crystal  system  method  remark  energy of molecular adsorption, with negative values meaning bound [eV]
amorphous SiO2 with 4.1 OH/nm²  tricarbonyl(trimethylenemethane)ruthenium adsorbed on a full inhibitor layer of butanoic acid (bound by nPrCOOH + OH* → C4H7O2* + H2O; 3.4 per nm²), less one molecule per cell,, lateral cell area: 1.45 nm²  ωB97M-V//r2SCAN+rVV10  not checked against measurements; one patch of a glass that a learned potential made; the slab has a lower form  -0.66